r2SCAN meta-GGA predicts that Zn7MgSe7Te [P3m1] has an electron effective mass of 0.13 m_e.
DFT (PBEsol) predicts that Pb5CdSe3Te3 [P3m1] (-3% equibiaxial strain in (11-20)) (remark: doubtful: the gap is so narrow that the bands may be inverted) has an electron effective mass of 0.15 m_e.
Experiment gives TiO2 (I41/amd) an electron mass of 1 m_e (anatase, smallest effective mass, slightly oxygen-deficient). DFT (PBEsol) predicts that anatase TiO2 has an electron effective mass of 0.56 m_e.
r2SCAN meta-GGA predicts that BaSr2AlO4F [I4/mcm] (-0.8% biaxial strain in the (110) plane) (remark: doubtful) has an electron effective mass of 1.11 m_e.
DFT-LDA predicts that Ca2MnO3 (calcium manganese oxide) [Immm] (under uniaxial strain of +1.2% in the [010] direction) has an electron effective mass of 1.55 m_e.
DFT-LDA gives Sr2Ca2Sb2Se [I4/mmm] an electron effective mass of 0.28 m_e.
rVV10 predicts that C3H9ClSi [P21/m] has an electron effective mass of 0.53 m_e.
rev-vdW-DF2 gives alpha-GeS (+3.6% shear deformation between [010] and [001]) an electron effective mass of 0.26 m_e.
rVV10 gives C14H12N2O4 [P-1] (+1.6% equibiaxial strain in (001)) (remark: doubtful) an electron effective mass of 2.84 m_e.
HSE06+D3 gives HP1-SiS2 an electron effective mass of 0.64 m_e.
rev-vdW-DF2 predicts that Pb4Se3Te [P4mm] (remark: doubtful: the gap is so narrow that the bands may be inverted) has an electron effective mass of 0.21 m_e.
r2SCAN+D4 predicts that Sb4TeSe3Cl4 [P3m1] (on the lattice of Sb4TeSe3Br4) has an electron effective mass of 0.28 m_e.
PBEsol+D3 predicts that CO2-III [Cmce] has an electron effective mass of 1.54 m_e.
HSE06 hybrid DFT gives Li2MgSiS4 [I-4] (+1% biaxial strain in the (001) plane) an electron effective mass of 0.48 m_e.
r2SCAN+rVV10 gives C20H18 [C2] an electron effective mass of 3.04 m_e.
DFT (PBEsol) gives CsNaZnS2 (cesium sodium zinc sulfide) [C2/c] (under uniaxial strain of -3% in the [100] direction) an electron effective mass of 0.25 m_e.
DFT (PBEsol) predicts that RbCaRhF6 [F-43m] has an electron effective mass of 1.76 m_e.
r2SCAN meta-GGA predicts that beta-Li3N [P63/mmc] (+1.5% shear deformation between [11-20] and [1-100]) has an electron effective mass of 0.35 m_e.
r2SCAN meta-GGA predicts that In3GaTa4O16 (indium gallium tantalum oxide) [C2] has an electron effective mass of 1.05 m_e.
DFT (PBEsol) gives NaSbO2 [C2/c] an electron effective mass of 0.40 m_e.
DFT-LDA predicts that BeHg2ZnTe4 (beryllium mercury zinc telluride) [P-4m2] (remark: doubtful: the gap is so narrow that the bands may be inverted) has an electron effective mass of 0.03 m_e.
rVV10 predicts that ScB2N3 [P63/m] has an electron effective mass of 0.47 m_e.
r2SCAN+D3(BJ) gives C2CdN2 [P42/mnm] an electron effective mass of 0.91 m_e.
DFT (PBEsol) predicts that weberite Na2NiCrF7 (-1.5% equibiaxial strain in (001)) has an electron effective mass of 2.46 m_e.
LDA+U predicts that LiLa2FeO6 (lithium lanthanum iron oxide) [R-3] (under uniaxial strain of +1.5% in the [0001] direction) (remark: not the ground state) has an electron effective mass of 1.39 m_e.
MGGAC predicts that O1-NiO2 [P-3m1] (+1.6% uniaxial strain along [1-100], other dimensions held) (remark: doubtful) has an electron effective mass of 0.93 m_e.
r2SCAN meta-GGA gives GaAl4AsSb4 [Imm2] (at 2 gigapascals) an electron effective mass of 0.16 m_e.
r2SCAN+D4 predicts that C38H22 [P21/c] (at 2 GPa) has an electron effective mass of 2.67 m_e.
rev-vdW-DF2 predicts that As2TeSeBr2 [Pm] (remark: doubtful) has an electron effective mass of 0.23 m_e.
r2SCAN meta-GGA gives Cs2ZnSi (cesium zinc silicide) [Cmcm] (remark: doubtful) an electron effective mass of 0.57 m_e.
r2SCAN+D3(BJ) predicts that SbCl5 [P63/mmc] has an electron effective mass of 0.45 m_e.
r2SCAN meta-GGA gives SbGaS2Se [Cmc21] an electron effective mass of 0.59 m_e.